| compound | symmetry | method | energy relative to the P31m order with 67% unlike pairs [meV/atom] |
|---|---|---|---|
| In$_{3}$AlGa$_{2}$P$_{3}$Sb$_{3}$ | P31c, #159 | N12 | -0.003 |